Calculated properties

Zr3S5Te (space group P31m) by rVV10 → formation energy -1.55 eV per atom
Li₃NbO₄ (space group I4̄3m, #217), phosphorus incorporated on the oxygen sublattice (PO) (next to 3 Li and 3 Nb), substituted fraction x = 1/16 by HSE06 → lattice constant a 8.578 Å, mean distance from the doped site to its 6 nearest neighbours 2.441 Å, change in volume per atom 7.069 %
Au₂MnSn₆ (space group Immm, #71), (001) slab, thickness t = 14.3 Å by optB86b-vdW → work function 4.54 eV
Ta5WMo4 (space group P4/mmm), (110) surface, 4.5 Å film by EAM (force field) → surface energy 2.14 J/m²
Cu9Sn2Sb (space group C2/m), Zn substituting for Cu (site 1 of 4), 1 in 36 by PBEsol → density of states within about 0.4 eV of the Fermi level 0.294 states/eV per atom
BeS₂Zn (space group I4̄2d, #122) by DD-r2SCANH → calculated widest gap near the Fermi level 4.618 eV, calculated gap between filled and empty levels 4.618 eV
NbPSc (space group Pnma, #62), (010) slab, thickness t = 3.5 Å by PBEsol → density of states within about 0.2 eV of the Fermi level 0.977 states/eV per atom
Ni3In (space group P63/mmc), Fe substituting for Ni, 1 in 18 by SOGGA → density of states within about 0.4 eV of the Fermi level 1.077 states/eV per atom, spin polarisation near the Fermi level -22.61 %, net spin moment of the cell 5.461 μB, largest spin moment on one atom 2.778 μB
Pt₇Rh₃ (space group C2/m, #12) by r²SCAN → density of states within about 0.2 eV of the Fermi level 1.725 states/eV per atom
UAl3 (space group Pm-3m), Si substituting for Al, 1 in 24 by HSE06 (remark: not the ground state) → density of states within about 0.4 eV of the Fermi level 0.389 states/eV per atom, spin polarisation near the Fermi level 12.92 %, largest spin moment on one atom 2.402 μB
NbSe₃TeW (space group P3m1, #156), arsenic incorporated on the tellurium sublattice (AsTe) (site 2 of 2), substituted fraction x = 1/6 by rVV10 → density of states within about 0.4 eV of the Fermi level 0.584 states/eV per atom
Ag₂AlBSe₄ (space group I4̄, #82), (100) slab, thickness t = 5.8 Å by mBEEF (remark: doubtful: it includes the strain energy of another functional's geometry) → surface energy 0.43 J/m²